First-principles data

Task: estimate the PBE result for layered LiRhO₂ ((0001) in-plane biaxial strain of -2%).
Answer: energy relative to the unstrained structure 6.962 meV/atom and half-trace of the in-plane stress tensor (compression negative) -5.674 GPa